Calculated properties

According to HSE06 hybrid DFT, HfPdAuAl (F-43m, No. 216) has a lowest optical phonon frequency at Γ (imaginary shown as negative) of 72.71 cm^-1.

According to PET-OMat-S (machine-learned potential), CrNi3S4 (P-43m) has a lowest optical phonon frequency at Γ (imaginary shown as negative) of 123.5 cm^-1.

According to DFT (PBEsol), Ga5PAs2Sb2 (I-4m2) has a lowest optical phonon frequency at Γ (imaginary shown as negative) of 49.07 cm^-1.

According to vdW-DF3-opt1, lithium aluminum disulfide (I-42d, No. 122) has a lowest optical phonon frequency at Γ (imaginary shown as negative) of 129.1 cm^-1.

At the r2SCAN meta-GGA level, ScOs2Ge2 (I4/mmm) shows a lowest optical phonon frequency at Γ (imaginary shown as negative) of 82.53 cm^-1.

According to PET-OMat-S (machine-learned potential), ordered Hf2.5Ti0.5Rh2 (P4/mmm, No. 123) has a lowest optical phonon frequency at Γ (imaginary shown as negative) of 40.60 cm^-1.

At the DFT (PBEsol) level, VMnFeZn (F-43m, No. 216) (remark: doubtful) shows a lowest optical phonon frequency at Γ (imaginary shown as negative) of 228.3 cm^-1.

According to PET-MAD-S 1.6+D3(BJ) (machine-learned potential), Ag2HgSiSeTe3 (Cm) has a lowest optical phonon frequency at Γ (imaginary shown as negative) of 20.22 cm^-1.

According to HSE06 hybrid DFT, Ca2YTe3 (P-3m1, No. 164) has a lowest optical phonon frequency at Γ (imaginary shown as negative) of 71.78 cm^-1.

According to MACE-MPA-0 (machine-learned potential), HfZr3Co4Pt4In4 (P-43m, No. 215) has a lowest optical phonon frequency at Γ (imaginary shown as negative) of 39.42 cm^-1.

At the PET-OMat-S (machine-learned potential) level, Ti4AlGeC2 (P-6m2, No. 187) shows a lowest optical phonon frequency at Γ (imaginary shown as negative) of 99.55 cm^-1.

According to MACE-MPA-0 (machine-learned potential), Mg3Pt4Ga (P4/mmm) has a lowest optical phonon frequency at Γ (imaginary shown as negative) of 46.53 cm^-1.

At the DFT (PBEsol) level, YPd5S (P4/mmm, No. 123) shows a lowest optical phonon frequency at Γ (imaginary shown as negative) of 92.03 cm^-1, a spectral reflectance at 589 nm of 54.89 %, a refractive index at 589 nm of 3.139, an extinction coefficient at 589 nm of 3.271, a refractive index at 193 nm of 1.297 and an extinction coefficient at 193 nm of 1.794.

According to EAM (force field), Ni2Ag2Cu3Al3 (Cm, No. 8) has a lowest optical phonon frequency at Γ (imaginary shown as negative) of 67.61 cm^-1.

At the MACE-MPA-0 (machine-learned potential) level, AuAg2InSn4 (P-3m1, No. 164) shows a lowest optical phonon frequency at Γ (imaginary shown as negative) of 33.63 cm^-1.

At the MACE-MPA-0 (machine-learned potential) level, CrCo4 (I4/m, No. 87) shows a lowest optical phonon frequency at Γ (imaginary shown as negative) of 171.1 cm^-1.

According to PET-OMat-S (machine-learned potential), In2Sb2B3N7 (Imm2) has a lowest optical phonon frequency at Γ (imaginary shown as negative) of -34.48 cm^-1.

At the HISS level, Ca3Ag2In (P4/mmm) shows a lowest optical phonon frequency at Γ (imaginary shown as negative) of 57.68 cm^-1.

According to PET-OMat-S (machine-learned potential), NiMn2TiO6 (R3) has a lowest optical phonon frequency at Γ (imaginary shown as negative) of 158.3 cm^-1.

At the PET-OMat-S (machine-learned potential) level, VCuTe2 (P21/m) shows a lowest optical phonon frequency at Γ (imaginary shown as negative) of 69.23 cm^-1.

According to SevenNet-0 (machine-learned potential), Sc2OsAg (P4/mmm) has a lowest optical phonon frequency at Γ (imaginary shown as negative) of 58.89 cm^-1.

According to EAM (force field), dhcp aluminum (+1.5% biaxial strain in the (0001) plane) has a lowest optical phonon frequency at Γ (imaginary shown as negative) of 81.87 cm^-1.

According to MACE-MPA-0 (machine-learned potential), MnIr2Ga4 (R-3m, No. 166) has a lowest optical phonon frequency at Γ (imaginary shown as negative) of 50.04 cm^-1.

At the MACE-MPA-0 (machine-learned potential) level, BaSrSb2O6 (Cm, No. 8) shows a lowest optical phonon frequency at Γ (imaginary shown as negative) of 49.30 cm^-1.